harmonic transition-state theory on rev-vdW-DF2 predicts that the reaction Al(N(CH3)2)2(CH3O)* → Al(N(CH3)2)2* + CH3O* on Al-terminated Al3Ta(110) (remark: this method missed its lab check on barriers) has a log10 of the forward rate constant in s⁻¹ (200 °C) of 6.3, a log10 of the forward rate constant in s⁻¹ (300 °C) of 7.6, a log10 of the forward rate constant in s⁻¹ (400 °C) of 8.6, a log10 of the backward rate constant in s⁻¹ (300 °C, per site at unit coverages) of 10.9 and a log10 of the reaction probability per collision from the gas (300 °C) of 0.0.
harmonic transition-state theory on RPBE//rev-vdW-DF2 predicts that the reaction AlCpCl2* → AlCpCl* + Cl* on Al-terminated RuAl(100) has a log10 of the forward rate constant in s⁻¹ (200 °C) of 8.7, a log10 of the forward rate constant in s⁻¹ (300 °C) of 9.4, a log10 of the forward rate constant in s⁻¹ (400 °C) of 9.9, a log10 of the backward rate constant in s⁻¹ (300 °C, per site at unit coverages) of 10.8 and a log10 of the reaction probability per collision from the gas (300 °C) of 0.0.
harmonic transition-state theory on rev-vdW-DF2 gives dissociation of adsorbed SiF$_{3}$I into SiF$_{2}$I* and F* on Si-terminated TaSi$_{2}$(10$\bar{1}$2) (remark: this method missed its lab check on barriers; a lower path, on which other bonds change too, may exist) a log10 of the forward rate constant in s⁻¹ (200 °C) of 3.9, a log10 of the forward rate constant in s⁻¹ (300 °C) of 5.4, a log10 of the forward rate constant in s⁻¹ (400 °C) of 6.4, a log10 of the backward rate constant in s⁻¹ (300 °C, per site at unit coverages) of -0.3 and a log10 of the reaction probability per collision from the gas (300 °C) of -8.2.
harmonic transition-state theory on optB88-vdW//rev-vdW-DF2 gives the elementary step *Al(CH$_{3}$)$_{3}$I + *MoI$_{3}$ → *Al(CH$_{3}$)$_{2}$I + *Mo(CH$_{3}$)I$_{3}$ on the Mo(110) surface (remark: the same calculation in rev-vdW-DF2 missed its lab check on barriers; an adsorbate has partly split; a pose with a barely broken bond is lower; a bond is so stretched that an adsorbate may be little more than its pieces; close to its periodic image, so may depend on the cell's size; the barrier may be far too high, as the path may not begin at the reactant's lowest pose; only an estimate, as no saddle converged; a reactant or product has no intact minimum) a log10 of the forward rate constant in s⁻¹ (200 °C, per site at unit coverages) of 5.9, a log10 of the forward rate constant in s⁻¹ (300 °C, per site at unit coverages) of 7.0 and a log10 of the forward rate constant in s⁻¹ (400 °C, per site at unit coverages) of 7.8.
harmonic transition-state theory on r2SCAN+rVV10//rev-vdW-DF2 predicts that CH$_{3}$C(CH$_{3}$)O* → CH$_{3}$CCH$_{3}$* + O* on W(110) (remark: the same calculation in rev-vdW-DF2 missed its lab check on barriers) has a log10 of the forward rate constant in s⁻¹ (200 °C) of 11.3, a log10 of the forward rate constant in s⁻¹ (300 °C) of 11.7, a log10 of the forward rate constant in s⁻¹ (400 °C) of 11.9, a log10 of the backward rate constant in s⁻¹ (300 °C, per site at unit coverages) of -2.0 and a log10 of the reaction probability per collision from the gas (300 °C) of 0.0.
harmonic transition-state theory on r2SCAN+rVV10//rev-vdW-DF2 gives the BH$_{3}$ + Cl → BH$_{2}$ + HCl reaction with all species adsorbed on Rh(111) (remark: the same calculation in rev-vdW-DF2 missed its lab check on barriers; probably too high; only an estimate, as no saddle converged; the slab's lower magnetic state isn't used) a log10 of the forward rate constant in s⁻¹ (200 °C, per site at unit coverages) of -3.0, a log10 of the forward rate constant in s⁻¹ (300 °C, per site at unit coverages) of 0.3, a log10 of the forward rate constant in s⁻¹ (400 °C, per site at unit coverages) of 2.6 and a log10 of the backward rate constant in s⁻¹ (300 °C, per site at unit coverages) of 11.8.
harmonic transition-state theory on rev-vdW-DF2 predicts that the reaction of Ti(N(CH$_{3}$)$_{2}$)2Cl$_{2}$* with Al(CH$_{3}$)$_{3}$* to give Ti(N(CH$_{3}$)$_{2}$)2Cl* and Al(CH$_{3}$)$_{3}$Cl* on Al-terminated γ-TiAl(110) (remark: this method missed its lab check on barriers; the saddle is only one stage's, and another may be higher; DFT didn't follow the whole path) has a log10 of the forward rate constant in s⁻¹ (200 °C, per site at unit coverages) of 5.7, a log10 of the forward rate constant in s⁻¹ (300 °C, per site at unit coverages) of 7.2, a log10 of the forward rate constant in s⁻¹ (400 °C, per site at unit coverages) of 8.3 and a log10 of the backward rate constant in s⁻¹ (300 °C, per site at unit coverages) of 9.2.
harmonic transition-state theory on optB88-vdW//rev-vdW-DF2 gives the reaction SiHI2* → SiI2* + H* on Si-terminated C49-TiSi2(021) (axes a < c < b) (remark: the same calculation in rev-vdW-DF2 missed its lab check on barriers; the surface itself rearranges; a lower path, on which other bonds change too, may exist) a log10 of the forward rate constant in s⁻¹ (200 °C) of 8.4, a log10 of the forward rate constant in s⁻¹ (300 °C) of 9.2 and a log10 of the forward rate constant in s⁻¹ (400 °C) of 9.8.
harmonic transition-state theory on rev-vdW-DF2 gives the splitting of surface-bound MoCl into surface-bound Mo and Cl on (112)-oriented, Si-terminated tetragonal MoSi$_{2}$ predosed with oxygen to a surface density of 12.1 atoms/nm² (surface cell area 1.24 nm²) (remark: this method missed its lab check on clean surfaces' barriers; the surface itself rearranges; the layer rearranges into a higher form than its reference, and a lower one may exist; an adsorbed atom has sunk below the surface; the layer has a lower arrangement that the search missed; the saddle has no imaginary mode on a rigid slab; may include a further rebuilding of the surface) a log10 of the forward rate constant in s⁻¹ (200 °C) of 11.3, a log10 of the forward rate constant in s⁻¹ (300 °C) of 11.6, a log10 of the forward rate constant in s⁻¹ (400 °C) of 11.7 and a log10 of the backward rate constant in s⁻¹ (300 °C, per site at unit coverages) of 5.0.
harmonic transition-state theory on optB88-vdW//rev-vdW-DF2 predicts that breakdown of CCHCHC(C)C already adsorbed on ruthenium (10$\bar{1}$5) into CCHCHCC* and adsorbed C (remark: the same calculation in rev-vdW-DF2 missed its lab check on barriers) has a log10 of the forward rate constant in s⁻¹ (200 °C) of 1.1, a log10 of the forward rate constant in s⁻¹ (300 °C) of 3.3, a log10 of the forward rate constant in s⁻¹ (400 °C) of 4.8 and a log10 of the backward rate constant in s⁻¹ (300 °C, per site at unit coverages) of -5.2.
harmonic transition-state theory on r2SCAN+rVV10//rev-vdW-DF2 predicts that the reaction B2* → 2 B* on Al/Ni-terminated NiAl(110) (remark: the same calculation in rev-vdW-DF2 missed its lab check on barriers; the surface itself rearranges; the saddle has no imaginary mode on a rigid slab) has a log10 of the forward rate constant in s⁻¹ (200 °C) of 0.6, a log10 of the forward rate constant in s⁻¹ (300 °C) of 2.8 and a log10 of the forward rate constant in s⁻¹ (400 °C) of 4.3.
harmonic transition-state theory on r2SCAN+rVV10//rev-vdW-DF2 gives the reaction dmap* + NH3* → Hdmap* + NH2* on Ni(111) (Hdmap: 1-dimethylamino-2-propanol, dmap: 1-dimethylamino-2-propoxide) (remark: the same calculation in rev-vdW-DF2 missed its lab check on barriers) a log10 of the forward rate constant in s⁻¹ (200 °C, per site at unit coverages) of -1.1, a log10 of the forward rate constant in s⁻¹ (300 °C, per site at unit coverages) of 1.1, a log10 of the forward rate constant in s⁻¹ (400 °C, per site at unit coverages) of 2.7 and a log10 of the backward rate constant in s⁻¹ (300 °C, per site at unit coverages) of 10.9.